Calculated properties

Crystal, Symmetry, Case, Functional, Remark, D(E) averaged from about 0.2 eV below to about 0.2 eV above EF [states/eV per atom]
SrMgAu₅, "I-4m2, tetragonal", -, vdW-DF-cx, -, 0.358
Ba₂In₆Sn(10-10) slab, "P-3m1, trigonal", 11.7 Å thick, r²SCAN+SOC, doubtful, 0.487
SrNiCu₂(11-20) slab, "R3m, rhombohedral", 10.3 Å thick, r2SCAN, -, 0.512
Ti₅IrGa₂(100) slab, "I4/mmm, tetragonal", 9.0 Å thick, r2SCAN, -, 1.061